Computed values

We ran optB88-vdW on tetragonal Cd1 Pt1 Se1 Te1 [P4/mmm, #123] and found that its density of states within about 0.2 eV of the Fermi level is 0.396 states/eV per atom and its mean Fermi velocity is 8.775 10⁵ m/s. We ran r2SCAN on YSc2In2N5 [Imm2] and found that its static permittivity is 48.7. We ran PET-MAD-S 1.6 (machine-learned potential) on hexagonal Al1 C2 Sn1 Ti4 [P-6m2, #187] and found that its volume is 14.4 Å³ per atom. We ran PET-OMat-S+D3(BJ) (machine-learned potential) on trigonal S1 Se3 W2 [P3m1, #156] (-1.5% uniaxial strain along [1-100]) and found that its energy relative to the unstrained cell is 2.637 meV/atom and its uniaxial stress, positive in tension is -2.943 GPa. We ran HSE06@PBE on rhombohedral La1 Mg2 O6 Ta1 [R-3, #148] and found that its calculated band gap is 6.19 eV. We ran PBEsol on triclinic Ca4 Hf1 N4 [P-1, #2] (-2% biaxial strain in the (100) plane) and found that its mean electron mass is 0.40 electron masses. When trigonal Cd2 Mg1 O4 Sn1 [P3m1, #156] is calculated with PBEsol, the energy of formation is -1.34 eV per atom. When rhombohedral In2 N5 Sc3 [R-3m, #166] (+3% biaxial strain in the (0001) plane) is calculated with PBEsol, the hole mass (harmonic mean over directions) is 0.611 m_e, the energy relative to the unstrained cell is 27.50 meV/atom and the mean in-plane stress, positive in tension is 12.09 GPa. We ran WC on cubic aluminum nitride [F-43m, #216] and found that its hole mass (harmonic mean over directions) is 0.643 m_e. We ran HSE06@PBE on a nanosheet of Al8 S1 Se5 Te2 and found that its calculated smallest direct gap is 2.471 eV. We ran LDA on Sc4HfZrSi2O14 [Cm] and found that its energy of formation is -3.60 eV per atom. When AlGaSe2Te [R3m] is calculated with rev-vdW-DF2, the volume is 23.9 Å³ per atom.